Calculated properties

compound & system & theory & remark & intrinsic-atomic-orbital (IAO) charge of Zn (ground state) [e] \\
\hline
a-HfO$_{2}$/a-InGaZn$_{4}$O$_{7}$ stack & Zn atom (bonded to 3 O at 1.86 to 1.91 Å; 2.9 Å from the defect's centre; 5.9 Å into the amorphous InGaZn4O7 from the interface) at an O vacancy (charge +2; 5.5 Å into the amorphous InGaZn4O7 from the interface) in a stack & HSE06 hybrid DFT & one small model of the interface; includes a wider rearrangement of the stack & 1.49 \\
amorphous Al2O3 on amorphous In3GaZn2O8 & Zn atom (bonded to 3 O at 1.88 to 1.92 Å; 5.3 Å from the defect's centre; 1.6 Å into the amorphous In3GaZn2O8 from the interface) at an In vacancy with added H (charge +1; spin moment 1 μB; 1.6 Å into the amorphous In3GaZn2O8 from the interface) in a stack & HSE06 hybrid DFT & one small model of the interface; the passivant doesn't stay bonded at the defect & 1.51 \\
amorphous Al2O3 on amorphous InGaZn4O7 & added Zn atom (bonded to 4 O at 1.89 to 2.24 Å; 0.2 Å into the amorphous InGaZn4O7 from the interface) at Zn on Al's site (charge -1; 0.2 Å into the amorphous InGaZn4O7 from the interface) in a stack & HSE06 hybrid DFT & one small model of the interface & 1.52 \\